Simulation summary

At the SCAN level, ScAlN2 in P-4m2 (+2% biaxial strain in the (001) plane) shows an energy relative to the unstrained cell of 6.061 meV/atom and a mean in-plane stress, positive in tension of 3.426 GPa.
According to SCAN+rVV10, YNiB2 in Amm2 has a volume of 13.5 Å³/atom.
According to optB88-vdW, Al3BN2P2 in P-4m2 (+2.4% biaxial strain in the (001) plane) has a volume of 13.3 Å³/atom.
According to DFT-PBEsol, Sr3As2 in P-3m1 has an elastic constant C13 of 29.39 GPa, an elastic constant C33 of 34.41 GPa, an elastic constant C44 of 28.85 GPa, a Poisson's ratio (Hill average) of 0.291, a longitudinal speed of sound in a polycrystal of 3.700 km/s and a transverse speed of sound in a polycrystal of 2.008 km/s.